Simulation summary

r2SCAN+rVV10 gives the etch step (*Si)SiH3 → *SiH + SiH2(g) (SiH2 leaving; once the site has reacted with 2 H2) on (100) silicon with a 2×1 dimer reconstruction and every dimer atom singly H-terminated (1.18 nm² surface cell) (remark: this method missed its lab check on desorption; may include the relief of strain in an etched pit) a ΔE_rxn (to separated products) of 2.81 eV.
PBE0-D3(BJ) on r2SCAN+rVV10 geometries predicts that the reaction Al-O + H2O → Al-OH + H-O of one molecule with one Al-O bond in vitreous Al₂O₃ (mean value for 3 representative bonds) (remark: the same calculation in r2SCAN+rVV10 missed its lab check on reaction energies; a learned potential made the glass; the search is unsure in glasses with a metal; many such bonds gave no path; at some sites the attacked bond doesn't fully break; at some sites it includes a lasting rearrangement of the glass) has an overall reaction energy from the free gas molecule and guest-free glass to the product (negative if downhill) of 0.56 eV.
RPBE//rev-vdW-DF2 predicts that the reaction Rh(CH3C(O)CHC(CH2)O)(acac)2* → Rh(acac)2* + CH3C(O)CHC(CH2)O* on Si-terminated MnP-type RhSi(011) (axes b < a < c) (acac: acetylacetonate) (remark: this method puts whole depositions too far uphill) has a ΔE of reaction with adsorbates at infinite separation of -1.45 eV.
rev-vdW-DF2//r2SCAN+rVV10 predicts that the etch step *MgBr + HBr(g) → *MgBr-Br + H (on 1 O) (HBr splitting its H-Br bond; once the site has reacted with 1 HBr) on bare MgO(100) slab (1.41 nm² surface cell) (remark: not checked against measurements; other bonds change too; the product isn't quite the equation's) has an energy of reaction (infinitely separated reactants to product) of -1.01 eV.
r2SCAN+rVV10//rev-vdW-DF2 predicts that the reaction AlH3Cl* + MoO2Cl* → MoHO2Cl* + AlH2Cl* on Mo(110) (remark: this method puts whole depositions too far uphill; a bond is so stretched that an adsorbate may be little more than its pieces) has a ΔE of reaction with adsorbates at infinite separation of -0.31 eV.
optB88-vdW//rev-vdW-DF2 gives the elementary step Ti(cyclo[CCHCHCHCH])* → Ti* + cyclo[CCHCHCHCH]* over Al₃Ti(110) with Al termination (remark: this method puts whole depositions too far uphill) a ΔE of reaction with adsorbates at infinite separation of 1.81 eV.
rev-vdW-DF2 predicts that SiCl₄(ads) → SiCl₃(ads) + Cl(ads) on NiSi(010) (Ni/Si termination, b < a < c) (remark: not checked against measurements) has a ΔE of reaction with adsorbates at infinite separation of -1.26 eV.
r2SCAN+rVV10 gives the reaction O-H* + HfCl4 → O-HfCl3* + HCl on hydroxylated wurtzite ZnO(0001), with 5.6 bridging OH per nm² (1.08 nm² cell) (remark: not checked against measurements; other bonds change too; the polar slab has an unscreened field) a reaction energy to the adsorbed products, relative to the separated reactants of -2.97 eV, a reaction energy to the fully separated products, referenced to the separated reactants of -2.18 eV and a desorption energy E_des of the gas-phase product of 0.79 eV.
rev-vdW-DF2 predicts that the reaction Ru(EtCp)(dmpd)* + O* → Ru(EtCp)* + CH3C(CH2)CHC(CH3)CH2O* on Ru(0001) (dmpd: 2,4-dimethylpentadienyl) (remark: this method puts whole depositions too far uphill; an adsorbed state has a lower form, perhaps behind a barrier) has a ΔE of reaction with adsorbates at infinite separation of -1.68 eV.
HSE06-D3(BJ)//r2SCAN+rVV10 predicts that the reaction O-H* + Hf(MeCp)2Me(OMe) → O-Hf(MeCp)2(OMe)* + CH4 (Hf(MeCp)2Me(OMe) = methoxo(methyl)bis(methylcyclopentadienyl)hafnium) on amorphous WO₃ slab with a surface OH density of 4.1 per nm², modeling the native oxide on tungsten (1.46 nm² supercell) (remark: not checked against measurements; one patch of a glass that a learned potential made) has a reaction energy to the adsorbed products, relative to the separated reactants of -3.23 eV, a reaction energy to the fully separated products, referenced to the separated reactants of -2.96 eV and a desorption energy E_des of the gas-phase product of 0.28 eV.
RPBE//rev-vdW-DF2 predicts that splitting of CCNC* into C2* + CN* on the mixed aluminum/cobalt-terminated CoAl(110) surface (remark: not checked against measurements; the program warned about an electronic state) has a ΔE of reaction with adsorbates at infinite separation of -0.39 eV.
RPBE//rev-vdW-DF2 gives Al(CH₃CH(CH₂)CH₃)Cl* decomposition to AlCl* and CH₃CH(CH₂)CH₃* on the Al termination of Al₃Ta(110) (remark: this method puts whole depositions too far uphill) a ΔE of reaction with adsorbates at infinite separation of 0.59 eV.